Relaxed structures from a DFT study of the aqueous cleavage of the In-O bond of In(OH)2(H2O)-OGa(OH)2(H2O) (a cluster model of an oxide of In, Ga, Zn or Sn, such as IGZO or ITO) by H2O2 (keeping its O-O bond); 3 further explicit waters

They can include metastable forms and fragments. Learned potentials proposed many of the starting structures.

The products' complex (1 Ga, 16 H, 1 In and 12 O atoms, singlet), relaxed in B3LYP-D4 in a continuum of water:
30
pbc="F F F"
O -1.872 -0.625 0.943
Ga -0.692 -1.613 2.031
O 0.925 1.386 0.811
O 0.611 -0.433 2.655
O -1.574 -2.607 3.31
In 1.245 0.638 -1.27
O 3.19 1.336 -1.505
O 1.941 -1.343 -0.533
O -0.735 -0.423 -1.434
O 0.181 2.336 -2.06
O -1.267 2.141 -2.057
O 0.347 -2.719 0.941
O -1.704 2.046 0.662
O 1.526 -0.323 -3.375
H -2.751 -1.03 0.891
H 0.032 1.812 0.831
H 1.299 -1.892 0.047
H 0.347 0.014 3.473
H 3.345 2.054 -0.873
H 2.772 -1.277 -0.036
H -1.254 0.303 -1.851
H -1.177 -0.556 -0.539
H -2.237 2.566 1.282
H -1.509 2.272 -1.108
H -0.183 -3.321 0.398
H -2.267 -2.091 3.749
H -1.897 1.088 0.849
H 0.715 -0.742 -3.709
H 0.87 0.673 1.528
H 1.774 0.329 -4.051

The reactants' complex (1 Ga, 16 H, 1 In and 12 O atoms, singlet), relaxed in B3LYP-D4 in a continuum of water:
30
pbc="F F F"
O -0.063 -2.33 1.151
Ga 0.829 -2.514 -0.488
O 2.321 -3.59 -0.445
O -0.276 -2.999 -1.903
O 1.191 -0.683 -0.804
In 0.095 1.038 0.046
O 1.758 2.282 0.391
O -1.703 -0.332 0.314
O -1.241 2.487 1.195
O -1.668 -0.342 -3.19
O -2.197 -1.242 -2.19
O 0.731 4.059 2.043
O 0.605 0.069 2.065
O -0.601 1.605 -1.855
H -1.365 -1.17 0.72
H 2.839 -3.44 0.36
H 1.254 3.441 1.443
H -0.536 -3.932 -1.888
H 1.545 0.186 2.279
H -0.209 -3.16 1.627
H -1.774 2.059 1.885
H -1.484 -1.957 -2.124
H -1.263 0.416 -2.638
H -1.993 -0.6 -0.599
H 1.508 -0.5 -1.701
H 1.058 3.891 2.94
H 0.467 -0.912 1.932
H 2.042 2.686 -0.443
H -1.226 2.342 -1.78
H -0.642 3.142 1.657
